V3Sn (P4/mmm), neutral Sn vacancy, 32-atom cell, V-rich by DFT (PBEsol) => E_form 3.0 eV